Computed values

With B3LYP-D4/C-PCM, we obtain for acid hydrolysis of the Si–N bond in the silicon nitride cluster model Si(NH2)3-NH2 by H3O⁺ in aqueous solution (1 further explicit water, etchant at 1 mol/L, associative path) (remark: this method missed its lab check; with so few waters the barrier may be far off; ωB97M-V's Si-N barriers are far below those from measured etch rates) a Gibbs free energy increase at 25 °C between the two points that define the ωB97M-V barrier of 24.2 kJ/mol.
Calculations on the aqueous oxidation of the Ge-Ge bond of Ge(OH)2-Ge on an edge of a ten-atom cage cut from germanium and capped with H, as on a (100) face (a cluster model of germanium) by H2O2 (3 further explicit waters, etchant at 1 mol/L, one-step oxidation) with B3LYP-D4/C-PCM (remark: this method missed its lab check; ωB97M-V's barriers for Ge and SiGe are far above those from measured etch rates) yield a Gibbs free energy increase at 25 °C between the two points that define the ωB97M-V barrier of 118.7 kJ/mol.
With B3LYP-D4/C-PCM, we obtain for the aqueous oxidation of the Si-Si bond of SiF3-SiH2PH2 (a cluster model of phosphorus-doped silicon) by HO2⁻ (3 further explicit waters, etchant at 1 mol/L, multistep oxidation) (remark: this method missed its lab check) a Gibbs free energy increase at 25 °C between the two points that define the ωB97M-V barrier of 22.8 kJ/mol.
With B3LYP-D4/C-PCM, we obtain for H3PO4-induced splitting of Sn(OH)3-OSn(OH)3 (SnO2 model cluster) at its Sn–O bond under aqueous conditions (6 further explicit waters, etchant at 1 mol/L, a path on which the metal first binds the new group) (remark: this method missed its lab check; the metal has fewer neighbors than in many solids, so may react far more easily than its film; the metal may hold too few waters; ωB97M-V's barriers on metals are below measured ones; forms with a further bridge, which can be much lower, were left out) a Gibbs free energy increase at 25 °C between the two points that define the ωB97M-V barrier of 74.6 kJ/mol.
Calculations on the cleavage of the Si–Ge bond by aqueous NH2O⁻ in the Si(OH)3-GeH3 cluster model of SiGe (3 further explicit waters, etchant at 1 mol/L, associative path) with B3LYP-D4/C-PCM (remark: this method missed its lab check; ωB97M-V's barriers for Ge and SiGe are far above those from measured etch rates) yield a Gibbs free energy increase at 25 °C between the two points that define the ωB97M-V barrier of 59.4 kJ/mol.
With B3LYP-D4/C-PCM, we obtain for the aqueous cleavage of the Si-O bond of Si(GeH3)3-OH (a cluster model of SiGe) by H3PO4 (3 further explicit waters, etchant at 1 mol/L, direct path with no adduct) (remark: this method missed its lab check) a Gibbs free energy increase at 25 °C between the two points that define the ωB97M-V barrier of 72.7 kJ/mol.
Calculations on the reaction in water in which H2O2 oxidizes the Si–H bond of SiH(SiH3)2–H (a molecular model of silicon) (2 further explicit waters, etchant at 1 mol/L, multistep oxidation) with B3LYP-D4/C-PCM (remark: this method missed its lab check) yield a Gibbs free energy increase at 25 °C between the two points that define the ωB97M-V barrier of 134.7 kJ/mol.
Calculations on the aqueous cleavage of the Hf-N bond of HfF3-NHHf(OH)3 (a cluster model of the oxidised surface of a nitride of Hf) by water (3 further explicit waters, in pure water, hydrolysis) with B3LYP-D4/C-PCM (remark: this method missed its lab check; the metal has fewer neighbors than in many solids, so may react far more easily than its film; the metal may hold too few waters; ωB97M-V's barriers on metals are below measured ones; forms with a further bridge, which can be much lower, were left out) yield a Gibbs free energy increase at 25 °C between the two points that define the ωB97M-V barrier of 50.6 kJ/mol.
Calculations on the wet-chemical step in which aqueous OH⁻ breaks the Si-Cl bond on post-halogen-etch silicon (modeled as the cluster Si(SiH3)3-Cl) (3 further explicit waters, etchant at 1 mol/L, direct path with no adduct) with B3LYP-D4/C-PCM (remark: this method missed its lab check) yield a Gibbs free energy increase at 25 °C between the two points that define the ωB97M-V barrier of 40.4 kJ/mol.
Calculations on the aqueous cleavage of the Ga-N bond of GaF2(H2O)-NHGa(OH)2(H2O) (a cluster model of GaN) by HF2⁻ (3 further explicit waters, etchant at 1 mol/L, a path on which the metal first binds the new group) with B3LYP-D4/C-PCM (remark: this method missed its lab check; rough, as its top isn't a saddle; the metal has fewer neighbors than in many solids, so may react far more easily than its film; the metal may hold too few waters; ωB97M-V's barriers on metals are below measured ones; forms with a further bridge, which can be much lower, were left out) yield a Gibbs free energy increase at 25 °C between the two points that define the ωB97M-V barrier of 69.1 kJ/mol.
With B3LYP-D4/C-PCM, we obtain for the aqueous cleavage of the Si-B bond of SiF3-BH3⁻ (a cluster model of boron-doped silicon) by HF2⁻ (3 further explicit waters, etchant at 1 mol/L, associative path) (remark: this method missed its lab check; continuum solvation is poor at so high a charge) a Gibbs free energy increase at 25 °C between the two points that define the ωB97M-V barrier of 125.3 kJ/mol.
Calculations on SiH3-H + H3O⁺(aq) (acid hydrolysis, Si–H cleavage) (3 further explicit waters, etchant at 1 mol/L, direct path with no adduct) with B3LYP-D4/C-PCM (remark: this method missed its lab check; probably too high, as the hydronium must stay beside the bond) yield a Gibbs free energy increase at 25 °C between the two points that define the ωB97M-V barrier of 140.1 kJ/mol.